{"compound": "4H-SiC", "space_group": "P63mc", "system": "Ni on Si's site, 4H polytype, charge +1, spin 1/2, on the hexagonal site of Si, about Cs symmetry, nucleus: C with 4 Si at 1.88 to 1.89 Å, 4.75 Å from the atom with the most spin", "method": "HSE06 hybrid DFT", "isotropic ¹³C hyperfine coupling a [MHz]": 8.43, "axial ¹³C hyperfine coupling b (A∥ = a + 2b) [MHz]": 2.20, "net spin on the atom (in its Voronoi cell) [electrons]": 0.019, "net s spin on the atom (in its PAW sphere) [electrons]": 0.001, "net p spin on the atom (in its PAW sphere) [electrons]": 0.010}